Calculated properties

Rh₃W in P6₃/mmc, silicon dopant on a rhodium site (Si_Rh), 1 out of 18 by MS-B86bl → density of states within about 0.4 eV of the Fermi level 0.694 states/eV per atom